Computed values

compound	symmetry	system	theory	remark	result
an isolated pair of neutral Al and Pd atoms	-	lowest electronic state found, relative to the separate atoms	scalar-relativistic Hartree-Fock	not checked against measurements	energy relative to the separated atoms at R = 1.8 Å 0.830 eV; energy relative to the separated atoms at R = 2 Å -0.638 eV
P substituting for Si at the coincidence interface of C54 TiSi2(001) with Si-terminated 3C-SiC(111)	-	one solute atom per 0.59 nm², matched at 3:7 surface cells, rotated by 10.7°, SiC strained by 1.6% and 1%, with a the shortest axis and c the longest	DFT (PBEsol)	the same calculation in r2SCAN missed its lab check; an idealized interface, with no sites tried inside the SiC	Rice-Wang embrittlement energy per solute atom, signed negative for embrittlers and positive for cohesion enhancers, solute ending up on the TiSi2 fracture surface -0.44 eV
the second transition state in the aqueous oxidation of the Si-H bond of Si(OSiH3)3-H (a cluster model of silicon's native oxide) by peracetic acid with HF	-	3 further explicit waters, etchant at 1 mol/L, its parts already together, multistep oxidation; at this point: H-O forms, Si-H breaks, O-O breaks and 2 H transfers	B3LYP-D4/C-PCM	-	Si–H(leaving group) distance 1.567 Å; magnitude of the imaginary frequency ν‡ 556 cm-1
clean C54-TiSi2(001) surface	-	reaction MoOCl4 → MoOCl2* + Cl* + Cl* (in which further bonds part too), 1.57 nm² of surface per supercell	RPBE//r2SCAN+rVV10	not checked against measurements; other bonds change too; the slab has a lower form	E(adsorbed products) − E(separated reactants) -4.90 eV
non-crystalline Si3N4 with 4.3 surface NH2 and 4.3 surface NH per square nanometer	-	reaction N-H* + HfCp(NMe2)3 → N-Hf(C5H5)(NMe2)2* + HNMe2 (HfCp(NMe2)3 = (cyclopentadienyl)tris(dimethylamido)hafnium) at a full inhibitor layer of CF3COOH (bound by CF3COOH + NH2* → C2O2F3* + NH3; 3.4 per nm²), 1.16 nm² of surface per supercell	ωB97M-V//r2SCAN+rVV10	not checked against measurements; its edge-sharing tetrahedra may be unusually reactive; one patch of a glass that a learned potential made; the slab has a lower form	reaction energy including product desorption, relative to the separated reactants 0.29 eV
amorphous indium gallium zinc oxide with an atomic ratio of In:Ga:Zn = 1:1:4	-	O atom (bonded to 1 In and 2 Zn; 2.98 Å from the defect) at interstitial H (charge -1; as a hydroxyl; nearest metals Zn at 2.5 Å, Zn at 2.5 Å, Zn at 2.5 Å, Zn at 2.6 Å and Zn at 3.1 Å)	r2SCAN meta-GGA	such values missed their lab check; a learned potential made the glass; metals trap two of the electrons, and in HSE06 such forms are almost never as stable as charge +1; the sign means little, as η is near 1	C_Q(¹⁷O) 3.23 MHz; quadrupolar asymmetry 0.91
amorphous indium gallium zinc oxide with an atomic ratio of In:Ga:Zn = 3:1:1	-	Ga atom (bonded to 4 O; 2.91 Å from the defect) at an O vacancy holding two H (charge 0; as two H on metals; the missing O was bonded to 2 In and 2 Zn; nearest metals Zn at 1.9 Å, In at 2.2 Å, Zn at 2.5 Å, In at 2.5 Å and Zn at 3.0 Å)	r2SCAN meta-GGA	such values missed their lab check; a learned potential made the glass	nuclear quadrupole coupling constant C_Q of ⁷¹Ga -20.6 MHz; quadrupolar asymmetry 0.44
gaseous Ga(iPr)2	-	name: diisopropylgallium	binary-encounter-Bethe (BEB) theory on Hartree-Fock orbitals with an ωB97M-V threshold	not checked against measurements	Maxwellian electron-impact ionization rate coefficient at Te = 2 eV 1e-15 m³/s; Maxwellian electron-impact ionization rate coefficient at Te = 3 eV 5.7e-15 m³/s; Maxwellian electron-impact ionization rate coefficient at Te = 5 eV 3e-14 m³/s; Maxwellian electron-impact ionization rate coefficient at Te = 10 eV 1.4e-13 m³/s
3C-SiC	F-43m, no. 216	Fe substituting for Si, within the relaxation time approximation at 300 K, 1 × 10^20 defects per cm^3, each with charge -1 and 5 unpaired electrons, no scattering by free carriers	HSE06 (partly with r2SCAN force constants) + T-matrix and Boltzmann transport	the same calculation in r2SCAN missed its lab check on dopants that give free carriers; the defect's scattering is probably a little low; leaves out scattering by the defect's spin or reorientation; may not be converged in the phonon mesh	cut-off frequency below which phonon modes account for 50% of the lattice heat conduction 3.0 THz; mean free path below which phonons carry 50% of the heat 1100 nm
a-TiO2 with an OH site density of 4.1 sites/nm²	-	MoO2Cl2 adsorbed on a full inhibitor layer of butylphosphonic acid (bound by BuPO3H2 + OH* → PC4H10O3* + H2O; 3.4 per nm²), 1.46 nm² of surface per supercell	transition-state theory on HSE06-D3(BJ)//r2SCAN+rVV10	not checked against measurements; one patch of a glass that a learned potential made; with estimated vibrations	Arrhenius desorption activation energy of the intact molecule at 400 °C 0.69 eV; log10 k_des (k_des in s⁻¹) for desorption of the intact molecule at 250 °C 11.2; log10 k_des (k_des in s⁻¹) for desorption of the intact molecule at 400 °C 12.7
methylated amorphous SiO2 with 2.8 Si-CH3/nm² and 1.4 OH/nm² (model of SiOCH)	-	reaction CF3COOH → C2HO2F3(CH3)* (in which the surface's Si-C bond parts, with what it took from the surface in brackets), 1.45 nm² supercell, gas pressure 10 Pa	transition-state theory on rev-vdW-DF2//r2SCAN+rVV10	this method missed its lab check on sticking probabilities; one patch of a glass that a learned potential made; the slab may have a lower form; with estimated vibrations	log10 of the net rate per site in s⁻¹ at 150 °C, ignoring competing reactions -25.3; log10 of the net rate per site in s⁻¹ at 250 °C, ignoring competing reactions -20.7; log10 of the net rate per site in s⁻¹ at 350 °C, ignoring competing reactions -17.6; log10 of the net rate per site in s⁻¹ at 450 °C, ignoring competing reactions -15.3
the gas-phase ion-pair formation e⁻ + LaH(OMe)2 → LaH(OMe)⁺ + OCH3⁻ + e⁻	-	-	CCSD(T)//ωB97X-D3(BJ)	not checked against measurements	0 K thermochemical threshold energy 8.43 eV
Mo surface vacancy on bcc Mo(211)	-	larger supercell (165 sites), unreconstructed surface	DFT (PBEsol)	the same calculation in r2SCAN missed its lab check on pure metals' adatoms	migration barrier parallel to [-111] 1.08 eV; Em (⊥ [-111]) 1.91 eV
the transition state of the gas-phase reaction HN(CH3)2 + Si(NH2)(OSiH3)3 → NH3 + Si(OSiH3)3(N(CH3)2)	-	singlet path; second reactant: a molecular model of an amino group on oxide; surface modeled: silicon oxynitride	ωB97X-D3(BJ)	-	magnitude of ν_imag 1386 cm-1; overall charge on the first reactant's atoms by Hirshfeld (stockholder) partitioning 0.21 e
α-W	-	Sn–vacancy pair (V_W–Sn_W), ground-state configuration along the migration path	DFT (PBEsol)	this method missed its lab check	lowest principal elastic dipole moment (positive sign: defect expands the lattice) -9.6 eV; middle principal value of the elastic dipole tensor Pij (positive = expands the crystal) -1.8 eV; largest eigenvalue of the defect force-dipole tensor (positive when the defect expands the lattice) -1.8 eV
oxygen vacancy near the a-Al2O3/a-SiO2 interface	-	2.1 Å into the amorphous Al2O3 from interface 1, total charge +1, reaction: H in the O vacancy → the vacancy + H on a nearby anion	r2SCAN + transition-state theory with a kT/h prefactor	one path at one site in one model; the products have a lower arrangement; not checked against measurements	log10(k_rev/s⁻¹) with zero-point energy correction at 125 °C 10.4; log10(k_rev/s⁻¹) with zero-point energy correction at 400 °C 11.7
pair of neutral Sr and Ru atoms in vacuum	-	spin treatment: unrestricted, state: lowest found	scalar-relativistic r2SCAN	-	⟨S^2⟩ at 0.8 Å separation 0.00; ⟨S^2⟩ at 0.9 Å separation 0.00; ⟨S^2⟩ at 1 Å separation 0.00; ⟨S^2⟩ at 1.1 Å separation 0.00; ⟨S^2⟩ at 1.2 Å separation 0.00; ⟨S^2⟩ at 1.3 Å separation 0.00
Al7BN8	Cm, no. 8	W substituting for Al, alloy with ordered site occupancy, 4b crystallographic site with 4 adjacent nitrogen atoms, 1.90 Å away on average	HSE06 hybrid DFT	-	free-to-bound emission linewidth at 300 K (hole capture in charge state +1) 0.71 eV
short-circuited Zr(0001)/ZrO2(001)/Zr(0001) capacitor with a polar Pca2_1 film	-	8 cation monolayers, misfit taken up by straining the hcp Zr, atomically abrupt interfaces, no domain walls, polarization referred to the cubic fluorite structure	r2SCAN+rVV10	not checked against measurements	bulk value of the average out-of-plane cation–anion polar shift 0.29 Å
Al(Me-amd)(CH3) adsorbed on Al/Rh-terminated RhAl(110)	-	Me-amd: N,N'-dimethylacetamidinate	RPBE//rev-vdW-DF2	the same calculation in rev-vdW-DF2 missed its lab check	formation energy referenced to solid Al and gas-phase CH4, NH3 and H2 4.34 eV
freestanding HfO2 membrane with (111) faces and 5 cation layers, derived from the monoclinic P21/c polymorph	-	3 HCl(ads) per side per cell, cell area 49 Å²	r2SCAN+rVV10	the same calculation in HSE06 missed its lab check; sensitive to the arrangement of H; the k-mesh can miss a band edge	ionization energy from the bulk VBM at the surface with the higher vacuum level 8.28 eV; IE from the bulk valence band edge (lower-E_vac face) 8.23 eV
bare Ru(0001)	-	reaction [C5H9O2]* + HfCp(NMe2)3 → NMe2* + [C5H9O2]Hf(C5H5)(NMe2)2* (HfCp(NMe2)3 = (cyclopentadienyl)tris(dimethylamido)hafnium) at a full inhibitor layer of pivalic acid (bound by tBuCOOH → C5H9O2* + ½ H2; 3.8 per nm²), 1.57 nm² cell, gas at 10 Pa	transition-state theory on optB88-vdW//r2SCAN+rVV10	not checked against measurements; from a constrained structure, not a true saddle; its electronic state is in doubt; the final products' energy is unknown; with estimated vibrations	log10 of the net rate per site in s⁻¹ at 150 °C, ignoring competing reactions -50.1; log10 of the net rate per site in s⁻¹ at 250 °C, ignoring competing reactions -41.9; log10 of the net rate per site in s⁻¹ at 350 °C, ignoring competing reactions -36.3
unsupported (01-12) slab of corundum-type α-Ga2O3 (space group R-3c) containing 8 cation layers	-	indexing cell 5.0 Å × 5.0 Å × 13.4 Å, H2O uptake of 1 per 27 Å² per side	r2SCAN+rVV10	not checked against measurements; sensitive to the arrangement of H; the k-mesh can miss a band edge	IP (average of both sides) 6.74 eV; average electron affinity (EA) of the top and bottom surfaces 3.56 eV; calculated Eg (counting any surface states) 3.18 eV
2×2-reconstructed GaN(0001) surface with N adatoms and H coverage	-	reaction H* + H* → H2(g) (recombinative desorption) at an adatom and the nearest rest atom (N-H and Ga-H), slab model with a 1.05 nm² lateral cell	rev-vdW-DF2//r2SCAN+rVV10	not checked against measurements	reaction energy ΔEr to the isolated products 2.79 eV; ΔE_rxn (adsorbed products, before desorption) 2.65 eV; energy cost of desorbing the gaseous product from the surface 0.13 eV
[Hf(HPO4)(OH)4(H2O)]²⁻(aq)	-	octahedral, singlet, ligand bound by 1 phosphoryl O, protonated at phosphoryl O; ligand, in any protonation state: phosphate	B3LYP-D4/C-PCM with no outer waters	-	O–H bond length of the H with the most positive partial charge 0.969 Å; zero-point energy 262.7 kJ/mol; CN(Hf) 6
RhLaGe2	Cmcm, no. 63	r2SCAN-optimized geometry with lattice parameters c < a < b	r2SCAN with spin–orbit coupling + Boltzmann transport with a constant mean free path	the same calculation in r2SCAN missed its lab check; so anisotropic that a polycrystal's value can lie far from the mean	apparent Hall density at T = 295 K based on the magnitude of the average RH 3.39 ×10²² cm⁻³; Hall mobility μH at 295 K per nanometer of mean free path 1.22 cm²/(V s)
Sn5Na	P-421m, no. 113	crystal structure from r2SCAN	LAK	-	average Fermi velocity 12.4 ×10⁵ m/s
gas-phase dissociative ionization e⁻ + Co(CO)(NO)(CNMe) → Co(CO)(CNMe)⁺ + NO + 2 e⁻	-	CNMe: methyl isocyanide	PBE0-D3(BJ)//ωB97X-D3(BJ)	not checked against measurements	0 K thermochemical threshold energy 7.58 eV
reaction H2* → 2 H* on Si-terminated tetragonal MoSi2(112) precovered with 16.9 F per nm²	-	slab area 1.24 × 10⁻¹⁴ cm² per cell	harmonic transition-state theory on r2SCAN+rVV10//rev-vdW-DF2	the same calculation in rev-vdW-DF2 missed its lab check on clean surfaces' barriers; the surface itself rearranges; the barrier may be too high, as the path starts above the reactants' lowest state; the layer rearranges into a higher form than its reference, and a lower one may exist; may include a further rebuilding of the surface; the saddle is mainly another motion than the bond's breaking	lg(k_fwd/s⁻¹) at 200 °C -2.5; lg(k_fwd/s⁻¹) at 300 °C -0.2; lg(k_fwd/s⁻¹) at 400 °C 1.4; log10 of the reverse rate constant in s⁻¹ at 300 °C, per site at unit coverages 1.6
the Al-terminated θ-CuAl2(110) / 4 atomic planes of bcc Mo(110) / Al-terminated θ-CuAl2(110) junction	-	listed from the bottom up, matched at 5:15:5 surface cells, strained by up to 3.6%, each crystal's close-packed rows turned from the last one's by 2° then 2°	r2SCAN meta-GGA	an idealized interface	interlayer spacing (between the lower CuAl2 and the Mo) 2.09 Å; shortest Al-Mo nearest-neighbor distance between the bottom CuAl2 and the Mo film 2.58 Å; shortest Cu-Mo nearest-neighbor distance between the bottom CuAl2 and the Mo film 2.61 Å
fluorine-passivated Si(111) surface with one F per outermost Si atom	-	surface F atom (bonded to Si; level with the surface's top heavy atom; one of 9 alike)	PBEsol ΔSCF on r2SCAN+rVV10 geometries	an idealized termination	vacuum-referenced F 1s core-level binding energy calibrated against one experimental peak 691.74 eV
reaction SiFClBr2(g) + e⁻ → SiFClBr⁺(g) + Br(g) + 2e⁻	-	-	ωB97M-V//ωB97X-D3(BJ)	not checked against measurements	0 K thermochemical threshold energy 11.91 eV